Computed values

monoclinic NiCoF5 (Cc)
functional: r2SCAN+U
calculated direct band gap: 1.19 eV

tetragonal LiGaGeS4 (I-4)
functional: HSEsol
calculated direct band gap: 4.07 eV
density: 3.09 g/cm^3
energy relative to competing phases: 5 meV/atom

rhombohedral LiVBr3 (R32)
functional: r2SCAN+rVV10
calculated direct band gap: 2.30 eV

spinel ZnAl2Se4
functional: HSE06+D3
calculated direct band gap: 2.61 eV
density: 5.07 g/cm^3
energy relative to competing phases: -32 meV/atom
expt.: density = 4.84 g/cm³ (spinel, high-pressure phase, made at 4.5 GPa and 400 C, X-ray density); ZnAl2Se4 (I-4): band gap = 3.68 eV (single crystal, 10 K, direct, from A exciton series limit, E||c, excitonic reflection spectra)

rhombohedral Mn5O8 (R-3)
functional: r2SCAN+U
calculated direct band gap: 0.73 eV

hexagonal AuCrSe2 (P6_3/mmc)
functional: hybrid DFT (HSE06)
calculated direct band gap: 2.04 eV

Ba2PCl (Pnma)
functional: hybrid DFT (HSE06)
calculated direct band gap: 1.39 eV

NaMnOF (P3m1)
functional: r2SCAN+U
calculated direct band gap: 2.02 eV

monoclinic Lu2CoRuO6 (P2_1/m)
functional: r2SCAN+U
calculated direct band gap: 0.80 eV

monoclinic Ag2PdBr6 (C2/m)
functional: hybrid DFT (HSE06)
calculated direct band gap: 0.76 eV

orthorhombic NaCuO2 (Cmcm)
functional: hybrid DFT (HSE06)
calculated direct band gap: 2.85 eV

O3-Na3Ni2SbO6
functional: r2SCAN+U
calculated direct band gap: 3.19 eV